DFT results

Q: What does DFT-r2SCAN give for the recoil ejection of O from the surface of bare anatase TiO2(101) (kick 25° from the outward normal at a random open azimuth to the O atom, which has 2 O-Ti bonds to the surface and is outermost, 1.16 nm² cell at 0 K)?
A: The mean length of its O-Ti bonds to the surface before the kick is 1.84 Å, the QTAIM charge of the kicked O atom prior to the kick is -1.00 e and the mean Bader charge ⟨q_Ti⟩ of its bonding partners before the recoil is 2.24 e.